Simulation summary

crystal & symmetry & case & functional & remark & result \\
\hline
Ag + Pt system (two neutral atoms in free space) & - & interaction energy as a fraction of the bare internuclear repulsion, lowest state identified & scalar-relativistic r²SCAN & not checked against measurements & V(r)/[Z₁Z₂e²/(4πε₀r)] at a separation of 0.4 Å 0.0617; V(r)/[Z₁Z₂e²/(4πε₀r)] at a separation of 0.45 Å 0.0482; V(r)/[Z₁Z₂e²/(4πε₀r)] at a separation of 0.5 Å 0.0383; V(r)/[Z₁Z₂e²/(4πε₀r)] at a separation of 0.6 Å 0.0252; V(r)/[Z₁Z₂e²/(4πε₀r)] at a separation of 0.7 Å 0.0168; V(r)/[Z₁Z₂e²/(4πε₀r)] at a separation of 0.8 Å 0.0112 \\
amorphous oxide with a metal composition of In:Ga:Zn = 2:1:3 & - & Zn atom (bonded to 4 O; to 5 O without the defect; 2.48 Å from the defect) at an O vacancy (charge +2; the missing O was bonded to 2 In and 2 Zn; nearest metals Zn at 2.5 Å, Zn at 2.5 Å, In at 2.5 Å, In at 3.0 Å and Zn at 3.1 Å) & HSE06 on r²SCAN geometries & such values missed their lab check; a learned potential made the glass & C_Q(⁶⁷Zn) 27.5 MHz \\
N interstitial at the (211) twin boundary of C11b-type MoSi$_{2}$ & - & one impurity atom per 0.85 nm² & RPBE & not checked against measurements & Rice-Wang change in cleavage work per impurity atom (negative when embrittling), impurity at its minimum-energy site on either cleaved surface -1.73 eV \\
monoclinic Ga$_{2}$O$_{3}$ & - & Fe$_{Ga}$ center, octahedral Ga site, charge +2, 3 unpaired electrons, no free-carrier scattering, averaged over directions & PBEsol (partly with r²SCAN force constants) + T-matrix and Boltzmann transport & the same calculation in r2SCAN missed its lab check on dopants that give free carriers; the defect's scattering is probably a little low; leaves out scattering by the defect's spin or reorientation; the change in the bonds probably reaches beyond the atoms calculated; sensitive to a small gap between the defect's levels & concentration of defects at which the phonon thermal conductivity at 300 K falls by 10% 7.4e+19 cm⁻³ \\
RhAl & Pm$\bar{3}$m & H$_{i}$ diffusion & PBEsol on rescaled r²SCAN geometries & not checked against measurements & migration barrier for 3D diffusion without ZPE correction 0.37 eV; E$_{m}$ for 3D diffusion (incl. r2SCAN ZPE) 0.38 eV \\
wurtzite-type Zn$_{0.67}$Mg$_{0.33}$O containing Ce at 4.17% of cation sites and charge-balancing cation vacancies at 4.17% of cation sites & - & stress-free, Zn$_{28}$Mg$_{16}$Ce$_{2}$O$_{48}$ SQS supercell, one configuration & LDA & not checked against measurements & thickness-mode electromechanical coupling coefficient kt² 8.8 % \\
C15 ZrMo$_{2}$ & - & structure optimized with r2SCAN & HSE06 + Boltzmann transport with a constant mean free path & not checked against measurements & transverse ordinary magnetoresistance Δρ/ρ$_{0}$ (three-axis mean, B × mean free path = 100 T·nm) 0.54 %; transverse ordinary magnetoresistance Δρ/ρ$_{0}$ (three-axis mean, B × mean free path = 1000 T·nm) 24 %; orbital LMR at B × MFP = 100 T nm (mean of three axes) 0.12 %; orbital LMR at B × MFP = 1000 T nm (mean of three axes) 4.2 % \\
amorphous Si$_{3}$N$_{4}$ surface with 4.3 NH$_{2}$ nm⁻² and 4.3 NH nm⁻² & - & reaction N-H* + Hf(NEtMe)4 → N-Hf(NEtMe)3* + HNEtMe (Hf(NEtMe)4 = tetrakis(ethylmethylamido)hafnium) at a full inhibitor layer of acetic acid (bound by AcOH + NH2* → C2H3O2* + NH3; 4.3 per nm²), less one molecule per cell,, supercell area 1.16 nm², p$_{gas}$ = 10 Pa & transition-state theory on HSE06-D3(BJ)//r²SCAN+rVV10 & not checked against measurements; crowded by its periodic images; its edge-sharing tetrahedra may be unusually reactive; one patch of a glass that a learned potential made; the slab has a lower form; with estimated vibrations & Arrhenius E$_{a}$ of the reaction from the adsorbed state at 250 °C 1.38 eV; decadic logarithm of the rate coefficient in s⁻¹ for reaction out of the adsorbed state at 250 °C -0.2 \\
inward hopping of N at the Ir (100) facet & - & N coverage 1.7 atoms/nm², from the most stable surface site to the most stable subsurface site up to 2.15 Å deep & rev-vdW-DF2 + harmonic transition-state theory & the real surface reconstructs, unlike this one; rough, as the saddle is mainly a motion of other atoms & log₁₀(k/s⁻¹) at 200 °C -14.6; log₁₀(k/s⁻¹) at 300 °C -9.9; log₁₀(k/s⁻¹) at 400 °C -6.6 \\
monoclinic HfO$_{2}$ & - & (Ti$_{Hf}$ + F$_{O}$) complex, energetically preferred configuration in each charge state & HSE06 & not checked against measurements & algebraically smallest eigenvalue of P$_{ij}$, the elastic dipole tensor, in the +1 charge state with E$_{F}$ at the valence-band edge (positive if the crystal expands) -11.6 eV; intermediate principal component of the defect elastic dipole in charge state +1, Fermi energy at the valence-band maximum, positive for a defect that expands the host -4.9 eV; highest principal component of the elastic dipole tensor, P$_{max}$ (charge state +1, Fermi level at the valence band maximum, positive for expansion of the host) -3.4 eV \\
wurtzite AlN & P63mc & Al on N's site, charge +3, spin 1/2, about C1 symmetry, nucleus: Al with 4 N at 1.84 to 1.90 Å, 4.57 Å from the atom with the most spin & HSE06 & this charge is never the stable one; the isotropic part lacks core polarization & principal ²⁷Al hyperfine coupling of smallest magnitude 15.4 MHz; intermediate-magnitude principal value of the ²⁷Al hyperfine tensor 15.5 MHz; largest-magnitude principal component of A(²⁷Al) 19.7 MHz \\
MeOH adsorbed on bare α-Al2O3(0001) & - & undissociated, 0.73 molecules/nm² & ωB97M-V//r²SCAN+rVV10 & - & adsorbate binding energy E$_{b}$ (more negative = stronger binding) -1.61 eV \\
formation of neutral [CeF2(OH)(H2O)3] from [CeF2(H2O)6]⁺ in aqueous solution with release of H⁺ and 2 H2O & - & - & PBE0-D3(BJ)/SMD//B3LYP-D4 with 12 explicit outer waters & the same calculation in ωB97M-V/SMD missed its lab check; the method's mean absolute error on like measurements is 2.2 log units & pKa (25 °C) 9.6 \\
bare Ru(0001) & - & reaction Ru(tmm)(CO)3 → Ru(tmm)(CO)2* + CO* (Ru(tmm)(CO)3 = tricarbonyl(trimethylenemethane)ruthenium) at a full inhibitor layer of iodoethane (bound by EtI → C2H4* + I* + ½ H2; 2.5 per nm²), less one molecule per cell,, 1.57 nm² cell, gas at 10 Pa & transition-state theory on optB88-vdW//r²SCAN+rVV10 & not checked against measurements; from a constrained structure, not a true saddle; the inhibitors move aside, over an unknown barrier; with estimated vibrations & Arrhenius E$_{a}$ of the reaction from the adsorbed state at 250 °C 0.36 eV; decadic logarithm of the rate coefficient in s⁻¹ for reaction out of the adsorbed state at 250 °C 9.6; log10 of the reverse rate constant in s⁻¹ at 250 °C 11.1; log10 of the one-way (forward) rate per site in s⁻¹ at 250 °C, with no reverse reaction 4.2 \\
the aqueous cleavage of the Si-C bond of Si(CH2SiH3)2F-CH2SiH3 (a cluster model of SiC or SiCO) by OH⁻ & - & 3 further explicit waters, etchant at 1 mol/L, associative path & ωB97M-V/SMD//B3LYP-D4 & this method missed its lab check & complexation free energy at 25 °C (reactant complex minus separated reactants) 33.1 kJ mol⁻¹; ΔG$_{TS1}$ relative to the sum of the isolated reactants (Si–O bond making, T = 25 °C) 48.7 kJ mol⁻¹; free energy ΔG of the reaction intermediate referenced to infinitely separated reactants (adduct, 25 °C) 12.3 kJ mol⁻¹; ΔG of TS2 vs. separated reactants (Si–C cleavage + H transfer, 25 °C) 102.5 kJ mol⁻¹; free energy of the product complex with respect to the isolated reactants at 25 °C -89.6 kJ mol⁻¹ \\
antipolar Pbca-Hf$_{0.5}$Zr$_{0.5}$O$_{2}$ with 6.25% of the host cations replaced by aluminum and 1.56% of the oxygen sites left vacant to compensate & - & Hf$_{15}$Zr$_{15}$Al$_{2}$O$_{63}$ SQS supercell, one configuration, matched to the polar phase's (111) plane at +1% biaxial strain, own lowest-energy orientation & r²SCAN+rVV10 & not checked against measurements & pseudocubic lattice parameter, shortest axis 5.016 Å; intermediate edge length of the pseudocubic cell 5.074 Å; largest pseudocubic lattice parameter 5.238 Å \\